First-principles data

## ordered Hg$_{0.25}$Zn$_{0.75}$S [P$\bar{4}$m2], +2.4% (001) biaxial strain, out-of-plane dimension fixed
PBEsol results
remark: without LO-TO splitting
top zone-centre optical mode: 299 cm-1

## TaKO$_{3}$ [R$\bar{3}$]
PBEsol results
remark: without LO-TO splitting
top zone-centre optical mode: 775 cm-1
experiment: TaKO3 (phase not stated): highest zone-centre phonon = 830 cm⁻¹ (80 K, LO4 mode, differential Raman)

## PbZrO3 [Amm2], -1.5% uniaxial strain along [010]
PBEsol results
remark: without LO-TO splitting
top zone-centre optical mode: 572 cm-1

## vacancy-ordered double perovskite SnCs$_{2}$I$_{6}$
WC results
remark: without LO-TO splitting
top zone-centre optical mode: 164 cm-1

## Rb2MoCl6 [Fm-3m]
PBEsol results
remark: without LO-TO splitting
top zone-centre optical mode: 335 cm-1

## ordered ZnSe$_{0.5}$Te$_{0.5}$ [P3m1], biaxial ε$_{∥}$ = +0.75%, (11$\bar{2}$0) plane
PBE results
remark: without LO-TO splitting
top zone-centre optical mode: 193 cm-1

## C15 Au$_{2}$Na, biaxial ε$_{∥}$ = -1%, (001) plane
PET-MAD-S 1.6 (machine-learned potential) results
remark: without LO-TO splitting
top zone-centre optical mode: 202 cm-1

## Ni2CoPtAl4 [P4/mmm]
MACE-MPA-0 (machine-learned potential) results
remark: without LO-TO splitting
top zone-centre optical mode: 352 cm-1